Computed values

| crystal | space group | theory | result |
|---|---|---|---|
| triclinic Ga2 Mg1 Se3 Te1 | P1, #1 | r2SCAN+rVV10 | one-dimensional r.m.s. amplitude of vibration of magnesium atoms at 0 K 0.061 Å; one-dimensional r.m.s. amplitude of vibration of gallium atoms at 0 K 0.045 Å; one-dimensional r.m.s. amplitude of vibration of tellurium atoms at 0 K 0.041 Å; one-dimensional r.m.s. amplitude of vibration of selenium atoms at 0 K 0.045 Å |
| monoclinic Ag2 S3 Sn1 Te1 Zn1 | Cm, #8 | r2SCAN+rVV10 | one-dimensional r.m.s. amplitude of vibration of silver atoms at 0 K 0.056 Å; one-dimensional r.m.s. amplitude of vibration of zinc atoms at 0 K 0.051 Å; one-dimensional r.m.s. amplitude of vibration of tin atoms at 0 K 0.041 Å; one-dimensional r.m.s. amplitude of vibration of tellurium atoms at 0 K 0.042 Å; one-dimensional r.m.s. amplitude of vibration of sulfur atoms at 0 K 0.055 Å |
| Mg2ZnTe3 | Cc | r2SCAN+rVV10 | one-dimensional r.m.s. amplitude of vibration of magnesium atoms at 0 K 0.063 Å; one-dimensional r.m.s. amplitude of vibration of zinc atoms at 0 K 0.051 Å; one-dimensional r.m.s. amplitude of vibration of tellurium atoms at 0 K 0.043 Å |
| monoclinic Ag2 Ga2 S3 Te1 | C2, #5 | DFT-r2SCAN | one-dimensional r.m.s. amplitude of vibration of silver atoms at 0 K 0.055 Å; one-dimensional r.m.s. amplitude of vibration of gallium atoms at 0 K 0.045 Å; one-dimensional r.m.s. amplitude of vibration of tellurium atoms at 0 K 0.041 Å; one-dimensional r.m.s. amplitude of vibration of sulfur atoms at 0 K 0.053 Å |
| monoclinic gallium aluminum selenide (GaAlSe3) | Cc, #9 | r2SCAN+rVV10 | one-dimensional r.m.s. amplitude of vibration of gallium atoms at 0 K 0.045 Å; one-dimensional r.m.s. amplitude of vibration of aluminum atoms at 0 K 0.053 Å; one-dimensional r.m.s. amplitude of vibration of selenium atoms at 0 K 0.044 Å |
| orthorhombic C2H6N4O4PRb | Fdd2, #43 | r2SCAN+rVV10 | one-dimensional r.m.s. amplitude of vibration of rubidium atoms at 0 K 0.053 Å; one-dimensional r.m.s. amplitude of vibration of carbon atoms at 0 K 0.058 Å; one-dimensional r.m.s. amplitude of vibration of phosphorus atoms at 0 K 0.047 Å; one-dimensional r.m.s. amplitude of vibration of oxygen atoms at 0 K 0.068 Å; one-dimensional r.m.s. amplitude of vibration of nitrogen atoms at 0 K 0.069 Å; one-dimensional r.m.s. amplitude of vibration of hydrogen atoms at 0 K 0.133 Å |
| monoclinic silver manganese indium telluride (AgMnInTe3) | Cm, #8 | r2SCAN+rVV10 | one-dimensional r.m.s. amplitude of vibration of silver atoms at 0 K 0.055 Å; one-dimensional r.m.s. amplitude of vibration of manganese atoms at 0 K 0.054 Å; one-dimensional r.m.s. amplitude of vibration of indium atoms at 0 K 0.045 Å; one-dimensional r.m.s. amplitude of vibration of tellurium atoms at 0 K 0.044 Å |
| hexagonal magnesium sulfide | P6_3mc, #186 | DFT-r2SCAN | one-dimensional r.m.s. amplitude of vibration of magnesium atoms at 0 K 0.060 Å; one-dimensional r.m.s. amplitude of vibration of sulfur atoms at 0 K 0.054 Å |
| trigonal barium titanium iridium oxide (BaTiIrO6) | P312, #149 | DFT-r2SCAN | one-dimensional r.m.s. amplitude of vibration of barium atoms at 0 K 0.040 Å; one-dimensional r.m.s. amplitude of vibration of titanium atoms at 0 K 0.045 Å; one-dimensional r.m.s. amplitude of vibration of iridium atoms at 0 K 0.030 Å; one-dimensional r.m.s. amplitude of vibration of oxygen atoms at 0 K 0.059 Å |
| rhombohedral silver bismuth ruthenium oxide (AgBi2RuO6) | R3, #146 | DFT-r2SCAN | one-dimensional r.m.s. amplitude of vibration of silver atoms at 0 K 0.049 Å; one-dimensional r.m.s. amplitude of vibration of bismuth atoms at 0 K 0.034 Å; one-dimensional r.m.s. amplitude of vibration of ruthenium atoms at 0 K 0.033 Å; one-dimensional r.m.s. amplitude of vibration of oxygen atoms at 0 K 0.061 Å |
| monoclinic As3 Be2 P1 Sn2 | C2, #5 | DFT-r2SCAN | one-dimensional r.m.s. amplitude of vibration of beryllium atoms at 0 K 0.068 Å; one-dimensional r.m.s. amplitude of vibration of tin atoms at 0 K 0.037 Å; one-dimensional r.m.s. amplitude of vibration of arsenic atoms at 0 K 0.040 Å; one-dimensional r.m.s. amplitude of vibration of phosphorus atoms at 0 K 0.048 Å |
| tetragonal Ba1 Ge1 P2 | I-42d, #122 | r2SCAN+rVV10 | one-dimensional r.m.s. amplitude of vibration of barium atoms at 0 K 0.042 Å; one-dimensional r.m.s. amplitude of vibration of germanium atoms at 0 K 0.042 Å; one-dimensional r.m.s. amplitude of vibration of phosphorus atoms at 0 K 0.055 Å |